Calculated properties

## Co$_{3}$PdFe$_{2}$ intermetallic (P3m1, trigonal)
PBE results
net moment: 1.8 μB/atom